Computed values

According to HSE06 on r2SCAN geometries, an In atom (neighbours O at 2.12, 2.13, 2.18 and 2.24 Å; nearest metal Ga at 2.79 Å; 1.79 Å from the defect) with the most spin in its sphere at an O vacancy holding one H (charge 0; as H on metal; the missing O was bonded to 1 In, 1 Ga and 1 Zn; nearest metals Ga at 1.6 Å, In at 1.8 Å, Ga at 2.6 Å, Ga at 3.5 Å and Ga at 3.6 Å) in InGaZnO4 (amorphous) (remark: a learned potential made the glass; the structure isn't a minimum in HSE06; this form is never the stable one in HSE06) has an integrated s spin density within the atom's PAW sphere of 0.083 electrons, an α minus β p-electron population in the atom's PAW sphere of 0.077 electrons and a d contribution to the atomic spin moment inside the PAW sphere of 0.013 electrons.
At the r2SCAN level, an O atom (neighbours Ga at 1.89 Å (which has 4 O), Ga at 1.95 Å (3 O), In at 2.24 Å (6 O), In at 2.32 Å (6 O); 3.28 Å from the defect) at an O vacancy holding one H (charge 0; as H on metal; the missing O was bonded to 2 Ga and 1 Zn; nearest metals Ga at 1.7 Å, Zn at 1.9 Å, Ga at 1.9 Å, Ga at 2.9 Å and Zn at 3.5 Å) in amorphous phase of In-Ga-Zn-O with 1:3:2 cation stoichiometry (remark: a learned potential made the glass; this form is never the stable one in HSE06) shows an integrated s spin density within the atom's PAW sphere of 0.008 electrons and an α minus β p-electron population in the atom's PAW sphere of 0.058 electrons.
According to HSE06 on r2SCAN geometries, a Zn atom (neighbours O at 1.96, 1.96, 2.06 and 2.07 Å; nearest metal Zn at 2.88 Å; 4.1 Å from the defect) at an O vacancy (charge +1; the missing O was bonded to 1 Ga and 3 Zn; nearest metals Ga at 1.9 Å, Zn at 2.2 Å, Zn at 2.3 Å, Zn at 2.5 Å and Zn at 3.5 Å) in amorphous ternary oxide containing gallium and zinc in a mole ratio of 1 to 2 (remark: a learned potential made the glass; it may ionize in a larger cell; this form is never the stable one in HSE06) has an integrated s spin density within the atom's PAW sphere of 0.003 electrons, an α minus β p-electron population in the atom's PAW sphere of 0.001 electrons and a d contribution to the atomic spin moment inside the PAW sphere of 0.000 electrons.
According to HSE06 on r2SCAN geometries, an In atom (neighbours O at 2.10, 2.16, 2.16, 2.16, 2.27 and 2.28 Å; nearest metal Ga at 3.26 Å; 5.2 Å from the defect) at an O vacancy (charge +1; the missing O was bonded to 1 In and 2 Ga; nearest metals Ga at 1.7 Å, In at 2.0 Å, Ga at 2.4 Å, Zn at 2.7 Å and Ga at 3.6 Å) in amorphous phase of In-Ga-Zn-O with 1:2:1 cation stoichiometry (remark: a learned potential made the glass; this form is never the stable one in HSE06) has an integrated s spin density within the atom's PAW sphere of 0.002 electrons, an α minus β p-electron population in the atom's PAW sphere of 0.002 electrons and a d contribution to the atomic spin moment inside the PAW sphere of 0.001 electrons.